First-principles data

InS, two-dimensional structure, bilayer, one layer rotated by 180°, S directly above In | hybrid DFT (HSE06) | computed E_gap: 2.3 eV
Ge2SbBiSe5, sheet, two layers, turned 180°, Se over a deeper Se | hybrid DFT (HSE06) | computed E_gap: 0.7 eV